TiTaP2 (Pc, #7) was studied in vdW-DF-C09 (remark: doubtful: it includes the strain energy of another functional's geometry), where its mixing energy relative to TiP and TaP in the I41md structure equals -1.222 meV per atom.